First-principles data

Crystal; Space group; System; Functional; Remark; Result
(Ca, Si)-codoped w-AlN with Ca on 16.7% and Si on 16.7% of cation sites; -; (0001)-oriented film at -2% biaxial strain, single Al32Ca8Si8N48 special quasirandom structure, lowest unconstrained polarization-switching path found for 48 formula units; r²SCAN; not checked against measurements; switching barrier 63.4 meV per formula unit
As at the Al site near the cation-terminated In0.5Ga0.5As(001) interface with Al2O3 on top; -; 3.2 Å into the amorphous Al2O3 from interface 1, the upper cation-terminated (001) face of In0.5Ga0.5As against Al2O3, at a site bonded to 4 O, Fermi level at the VBM of In0.5Ga0.5As, against grey As and fcc Al; r²SCAN; "one site in one model; not checked against measurements"; "formation energy (charge +2) 6.57 eV; formation energy (charge +1) 7.17 eV"
amorphous In-Zn mixed oxide with a molar In-to-Zn ratio of 1:1; -; "O atom (bonded to 1 In and 4 Zn; 3.49 Å from the defect) at interstitial H (charge -1; as H on metal; nearest metals Zn at 1.6 Å, Zn at 1.7 Å, In at 3.3 Å, Zn at 3.5 Å and In at 3.6 Å)"; LAK on r2SCAN geometries; "such values missed their lab check; a learned potential made the glass; usually not the lowest form at this charge"; quadrupole coupling C_Q of ¹⁷O -1.32 MHz
NbSi2; P6222; free-standing 1.32 nm thick (0001) film, 6 atomic layers; PBEsol on rescaled r2SCAN geometries; -; density of states at the Fermi level 0.663 states/(eV atom)